[DFT-PBEsol] supported Zn_2 cluster on bare MgO(100), lowest total energy among the structures sampled, no cluster-surface reaction (remark: the same calculation in r2SCAN+rVV10 missed its lab check): E_b = [n E_adatom/slab − E_cluster/slab − (n − 1) E_slab]/n = 0.07 eV, energy to remove one atom from the cluster as an isolated adatom = 0.15 eV, energy per atom relative to the bulk metal = 1.32 eV, average energy per atom needed to remove all atoms of the cluster from the surface to vacuum as free atoms = 0.27 eV